Calculated properties

monoclinic HfO2 [P21/c], F on O's site next to interstitial H, on the O site with 3 Hf neighbours at a mean 2.08 Å, net spin 1 μB at charge +1 and 0 μB at charge 0, in a metastable form at charge 0 / r2SCAN (remark: one charge is never the lowest (negative U); this method missed its lab check) / (+/0) charge transition level above the VBM: 4.56 eV / (+/0) charge transition level below the CBM: 0.02 eV
4H-SiC, Pt interstitial defect (Pt_{i}), M_tot = 1 μ_B at q = +1, M_tot = 0 μ_B at q = 0 / HISS (remark: this method missed its lab check) / (+/0) charge transition level above the VBM: 1.37 eV / (+/0) charge transition level below the CBM: 2.31 eV